DFT results

r2SCAN run on LaCN₂I (space group P2₁/m) finished: ⟨dNN⟩ (I site, 16-fold coordination) = 3.533 Å
r2SCAN run on Na₃TaO₄ (space group C2/m) finished: formation enthalpy = -2.44 eV/atom
PET-OMat-S (machine-learned potential) run on YCrF6 (space group R-3), -4.5% biaxial strain in the (0001) plane, other dimensions held finished: strain energy Es = 4.009 meV per atom, direction-averaged in-plane stress σip (positive for tension) = -0.816 GPa
PET-MAD-S 1.6 (machine-learned potential) run on Si₂GeC (space group C2/m) finished: V/N = 15.2 Å³/atom
revTPSS run on ordered Si₀.₂₅Ge₀.₇₅ (space group Cmcm) finished: theoretical minimum direct band gap = 0.389 eV
rVV10 run on Nb3VS10 (space group Pm) finished: theoretical E_gap = 0.28 eV
r2SCAN run on ordered CaS₀.₅Te₀.₅ (space group R-3m) finished: V/N = 27.6 Å³/atom
mTASK run on Ba₂PbSnO₆ (space group C2/m) finished: theoretical E_gap = 0.88 eV